Task: estimate the r2SCAN meta-GGA result for the Ni4Hf3Ge4 (011) surface [Immm] (remark: on (011), N next to Hf, H to Hf and Ni).
Answer: r2SCAN activation energy for dissociation of adsorbed NH3 1.07 eV, E_TS(NH3 dissociation, r²SCAN) -0.385 eV and r²SCAN co-adsorption energy of adjacent NH3 fragments -0.85 eV

Task: estimate the r2SCAN meta-GGA result for Rh2Ce3Ge7 [C2/m].
Answer: theoretical density 7.76 g/cm3, formation energy with respect to competing phases 13 meV per atom, cohesive energy E_c 4.94 eV atom⁻¹ and DOS at E_F 0.52 per eV per atom

Q: What does r2SCAN meta-GGA give for Gd2RaO4 [Pnma]?
A: The bulk modulus is 116 GPa.

Task: estimate the r2SCAN meta-GGA result for In3MgSc5 [P63/mcm].
Answer: formation energy from the elements -0.46 eV atom⁻¹

Task: estimate the r2SCAN meta-GGA result for Sn16Cu47Fe [Cm].
Answer: theoretical density 9.12 g/cm3, formation energy with respect to competing phases 38 meV per atom, cohesive energy E_c 3.71 eV atom⁻¹ and DOS at E_F 0.27 per eV per atom

Task: estimate the DD-RSH-CAM with spin-orbit coupling result for YLiS2 [R-3m].
Answer: calculated E_g^dir − E_g (DD-RSH-CAM) 1.16 eV

Task: estimate the r2SCAN+rVV10 result for Sn3Te4 [R-3m].
Answer: formation energy from the elements -0.25 eV atom⁻¹

Q: What does r2SCAN+rVV10 give for a neutral vacancy on the Te sublattice (V_Te) in In4Cu3AgTe8 [P1] (μ_Te at the Te-rich limit)?
A: The defect formation energy is 2.08 eV.

Task: estimate the r2SCAN meta-GGA result for brownmillerite-type GaMnSr2O5.
Answer: calculated energy gap 1.19 eV

Task: estimate the r2SCAN meta-GGA result for Ca2Ge3O8 [C2/m].
Answer: depth of the in-gap state of the self-trapped hole 2.05 eV and hole self-trapping energy 0.813 eV

Q: What does r2SCAN meta-GGA give for Mg2HgS3 [Fdd2]?
A: The CB to CB+1 separation ΔE at the CBM k-point is 1.11 eV, the minimum VB1–VB2 splitting over states near the VBM is 0.00 eV, the effective hole mass m_h* along the direction of smallest mass is 0.84 m₀, the largest principal effective mass of holes is 8.33 m₀, the depth of the highest opposite-spin valence state below the valence band maximum is 0.00 eV and the VB1–VB2 splitting at the VBM is 0.03 eV.

Q: What does HSE06 hybrid DFT give for MoSBr [F-43m]?
A: The calculated smallest direct band-gap energy E_g,dir is 1.84 eV.

Q: What does r2SCAN meta-GGA give for the Sc3BiS6 (20-1) surface [P21/m]?
A: The E_surf is 0.46 J m-2.

Q: What does r2SCAN+U+rVV10 give for the Ti2MnO4 (001) surface [I41/a]?
A: The E_surf is 1.43 J m-2.

Q: What does r2SCAN+rVV10 give for the (0001) surface of GdB [R-3m]?
A: The E_surf is 0.91 J m-2.

Task: estimate the r2SCAN+rVV10 result for AsSe2 [C2/m].
Answer: magnetization M 0.00 μB per atom